Simulation summary

With rev-vdW-DF2, we obtain for ZrTaMo2S8 (Pmm2) (+2% biaxial (010) strain at constant perpendicular cell length) an average DOS within approximately ±0.4 eV of the Fermi level of 0.549 states/eV per atom, a strain energy of 10.06 meV atom⁻¹ and an average of the two in-plane principal stresses (tension taken as positive) of 4.288 GPa.
Calculations on FeCoPd4Ni5 (Cm) with HSE06 yield an average DOS within approximately ±0.4 eV of the Fermi level of 0.325 states/eV per atom, an electron spin polarization in an energy window around EF of -36.84 % and a maximum spin magnetic moment on a single atom of 3.522 μ_B.
With PBEsol, we obtain for In4B3As7 (R3m) an average DOS within approximately ±0.4 eV of the Fermi level of 0.125 states/eV per atom.
With r²SCAN+SOC, we obtain for ZrCoSi (Pnma) (biaxial ε∥ = -1.5%, (100) plane) an average DOS within approximately ±0.4 eV of the Fermi level of 0.639 states/eV per atom.